Computed values

Calculations on Al on Zn's site next to interstitial H in zinc-blende ZnS (F-43m) (charge 0) with r2SCAN meta-GGA yield a mean QTAIM charge q(S) of 3 atoms 2.4 Å from the centre of the defect of -1.14 e, a mean QTAIM charge q(Zn) of 2 atoms 2.7 Å from the centre of the defect of 0.97 e, a Bader charge on a single Zn atom at 2.8 Å from the defect centre of 0.97 e, a S QTAIM charge (single atom, 3.4 Å from the defect centre, lower-valued of 2 site types there) of -1.07 e, a S Bader charge averaged over 3 atoms of the type with the higher signed value among 2 types 3.4 Å from the defect center of -0.93 e and a mean QTAIM charge q(Zn) of 4 atoms 4.1 Å from the centre of the defect of 0.94 e. Calculations on the removal of one surface atom as H2O(g) on rearranged bare monoclinic ZrO2(001) after adsorption of 8.4 HF/nm² (1.07 nm² surface cell) with RPBE//r2SCAN+rVV10 (remark: not checked against measurements; a rebuilt layer, which a real surface needn't reach; an upper bound) yield a lowest-energy removal cost among the sites examined, any ligands taken off the surface of -0.06 eV. With RPBE//r2SCAN+rVV10, we obtain for the etch step (*Ge)2(*GeH)GeH + F2(g) → (*Ge)2(*GeH)GeF + HF(g) (F2 replacing H) on (2×1)-reconstructed Ge(100) surface with each dimer atom capped by a single H (1.28 nm² surface cell) (remark: not checked against measurements) a ΣE(isolated products) − ΣE(isolated reactants) of -5.72 eV. Calculations on an Ag-on-C substitution (Ag_C) in Si2CN4 (Aea2) (μ_Ag = 0 eV and μ_C = 0 eV, referenced to the elements) with r2SCAN with HSE06 band edges (remark: the host itself is unstable; the chemical potentials are unsure; not converged with the cell's size; not checked against measurements) yield an E_form at the VBM (q = +1) of 5.85 eV, an E_form at the VBM (q = 0) of 7.09 eV and an E_form at the VBM (q = -1) of 9.23 eV. With DFT-LDA, we obtain for a bilayer of GaSe-type Ga2SSe (S-Ga-Ga-Se from the bottom) on GaSe sliding from AbbA BccB to AbbA CaaC stacking (sites labeled bottom to top, uppercase for anions and lowercase for cations, strained to the same lattice parameter) (remark: not checked against measurements) a peak interlayer shear stress (out of AbbA BccB stacking) of 335 MPa. Calculations on the reaction 1/2 [ScCl3]2(g) + SiCl4(g) + 7/2 H2(g) → ScSi(s) + 7 HCl(g) with rev-vdW-DF2 (remark: this method missed its lab check, putting depositions too far uphill) yield an electronic energy of reaction of 6.54 eV, a ΔG_rxn (200 °C, each gas at 1 bar) of 5.14 eV, a ΔG_rxn (300 °C, each gas at 1 bar) of 4.85 eV and a ΔG_rxn (400 °C, each gas at 1 bar) of 4.56 eV. With r2SCAN meta-GGA, we obtain for interstitial Rh in zinc-blende GaAs (F-43m) (in its lowest form at each charge) a V_rel (q = 0) of 10.3 Å3, a minimum dE_f/dε over defect orientations for biaxial tensile strain in the (001) plane, charge state 0 of -84 meV/%, a maximum dE_f/dε over defect orientations for biaxial tensile strain in the (001) plane, charge state 0 of 9 meV/%, a strain sensitivity of the defect formation energy under [110] uniaxial tensile stress, signed minimum over orientations (q = 0) of -41 meV/% and a highest slope of formation energy vs. tensile strain among defect orientations, uniaxial stress along [110], charge 0 of 17 meV/%. With r2SCAN+rVV10, we obtain for the band of the Hf-Cl stretch of Cl bonded to Hf (mixed with the motion of the slab's own bonds; 2 modes per cell) at the reacting site after the step HfCl4 → HfCl3* + Cl* on bare α-Al2O3(0001) (1.4 nm² cell) (remark: other bonds also changed, which the equation doesn't show; the product may have lower forms; less sure, as it couples to atoms that were held) a portion of the band attributable to the stated motion of 46 %. Calculations on F on N's site with added H near the interface of Si3N4 on the polar faces of GaN (Si3N4/GaN interface 1, gallium-polar (0001) orientation of the GaN, 3.2 Å into the GaN) with HSE06 hybrid DFT (remark: one site in one model; a metastable level; its depth differs with its charge; this method missed its lab check) yield an E(+3/+2) − EV, with EV of GaN of 2.34 eV and an E(+2/+1) − EV, with EV of GaN of 0.29 eV. With HSE06 hybrid DFT, we obtain for Ni on Si's site in zinc-blende SiGe (F-43m) (an ordered alloy, charge -1, spin 1/2, about Cs symmetry, nucleus: Si with 4 Ge at 2.39 to 2.41 Å, 3.94 Å from the atom with the most spin, mean of 2 alike) (remark: not the lowest state that a search found; not HSE06's ground state; the isotropic part lacks core polarization) a smallest-magnitude principal value of the ²⁹Si hyperfine tensor of -24.0 MHz, an intermediate-magnitude principal value of the ²⁹Si hyperfine tensor of -25.3 MHz and a ²⁹Si HF tensor principal value Aii (largest in magnitude) of -33.7 MHz. Calculations on the aqueous oxidation of the Si-Si bond of SiHF2-SiH3 (a cluster model of silicon) by peracetic acid with HF (3 further explicit waters, etchant at 1 mol/L, its parts already together, multistep oxidation) with ωB97M-V/C-PCM//B3LYP-D4 (remark: this method missed its lab check) yield a free energy of the pre-reaction complex with respect to the isolated reactants at 25 °C of 20.3 kJ/mol, a relative Gibbs free energy of TS1 (Si-O bond forming and 3 H transfers, 25 °C, separated reactants set to zero) of 42.3 kJ/mol, a Gibbs free energy change for forming the intermediate adduct from the separated reactants at 25 °C of 42.2 kJ/mol, a G(TS2) − G(separated reactants) for Si–O bond making, Si–Si and O–O bond breaking and H transfer at 25 °C of 64.8 kJ/mol and a product-complex free energy at 25 °C, referenced to the free reactants of -539.6 kJ/mol. With HSE06 hybrid DFT, we obtain for a Si vacancy near the interface of a HfO2/SiO2 stack on Si(110) (2.7 Å into the Si from interface 4, the lower (110) face of Si against SiO2, at a site bonded to 4 Si) (remark: one site in one model; a nearby site is lower; a lower state of another sort isn't counted; not converged with the cell's size; this method missed its lab check) an effective correlation energy U_eff at charge state +1 of 0.37 eV and an effective correlation energy U_eff at charge state 0 of 0.31 eV. With r2SCAN with a full core hole, we obtain for the O atom (of those within 4 Å) whose 1s level changes most at an O vacancy (charge +2) in amorphous In-Ga oxide (In:Ga = 1:1) (remark: such values missed their lab check; a learned potential made the glass; some sites aren't minima in HSE06; some sites include a lasting rearrangement of the glass) a per-atom defect-induced shift of the O K-edge centroid, averaged over the 3 O sites coordinated by 3 In of -0.03 eV, an O K-edge XAS center-of-mass shift vs. the same atom with no defect (avg. of the 9 sites with 3 O–In and 1 O–Ga bonds) of -0.11 eV, a per-atom defect-induced shift of the O K-edge centroid, averaged over the 3 O sites coordinated by 4 In of -0.12 eV and an O K-edge XAS center-of-mass shift vs. the same atom with no defect (avg. of the 9 sites with 1 O–In and 2 O–Ga bonds) of 0.06 eV. With rev-vdW-DF2//r2SCAN+rVV10, we obtain for the etch step F(g) → F (on the site's own Si), with the surface's Ge-Si (the named bond) parted (the first reaction of F• near the Si-Ge back bond of (*Ge)2(*SiF)SiF; Ge in place of two of the site's Si neighbours) on mono-F-terminated Si(100)-(2×1) (one F bonded to each dimer atom) (1.18 nm² surface cell) (remark: r2SCAN+rVV10 missed its lab check on barriers; a barrierless path may exist; a lower path may exist; another bond may react more easily; its electronic state is in doubt; semilocal DFT tends to lower or remove radicals' barriers; the etchant has already bound at the start; the path was followed in a higher electronic state; the saddle covers only part of the step; the saddle may be that of another motion) an Eb,rev of 1.24 eV. With r2SCAN with a full core hole, we obtain for an O atom (neighbours Zn at 2.00 Å (which has 5 O), Zn at 2.02 Å (5 O), In at 2.14 Å (6 O), In at 2.21 Å (6 O)) in a-In–Ga–Zn–O with cation ratio In:Ga:Zn = 2:3:1 (pristine structure from quench run 5, 1 eV line broadening, absolute energy scale set by the measured peak of ZnO) (remark: such values missed their lab check; a learned potential made the glass) an O K-edge absorption onset at a cross section of 0.25 Mb of 531.52 eV, an intensity-weighted mean energy of the O K-edge absorption (528–548 eV) of 538.40 eV, an O K-edge XANES peak energy (peak 1 of 3) of 532.7 eV, an O K-edge photoabsorption peak location (no. 2 of 3) of 538.0 eV and an oxygen K-edge NEXAFS peak position (3rd peak out of 3) of 541.3 eV. With binary-encounter-Bethe (BEB) theory on G0W0 levels//ωB97X-D3(BJ), we obtain for gaseous MgO (name: magnesium monoxide) (remark: this method missed its lab check; spin-contaminated) a peak value of the total electron ionisation cross-section Q_ion of 4.85 Å².